First-principles data

r2SCAN+rVV10 gives fluorite-type SrCl2 a net magnetic moment μ of 0.00 μ_B/atom.
r2SCANh gives rock-salt CsH (Fm-3m) an E_form of -0.26 eV atom⁻¹. In the lab, it shows a formation enthalpy of -54 kJ/mol (cubic, 298 K).
PBEsol gives Si: silicon with 3 Si added, structure 382a64 a net change in energy since the start of 0.63 eV.
HSE (33% exact exchange) predicts that AlN–GaN mixed crystal with 3% GaN and Mg impurities at a density of 10^15.8 cm⁻³ (growth conditions: 1100 °C, anion share 1) has an acceptor level above the valence band maximum of 0.895 eV.
DFT-r2SCAN gives BaSi2P2ON6 (Pmn21) a mean atomic volume of 12.2 Å3/atom.
DFT-r2SCAN predicts that TiFeSb (F-43m) has a largest atomic magnetic moment of 2.04 μ_B, a μ_0M_s of 0.21 T and a magnitude of the spin polarization at the Fermi level of 84 %.
r2SCAN+rVV10 gives CdW2S7 (C2) a mean atomic volume of 28.8 Å3/atom.
DFT-r2SCAN gives LiSi5BO12 (Cc) a high-frequency dielectric constant ε_∞ (r2SCAN) of 1.80.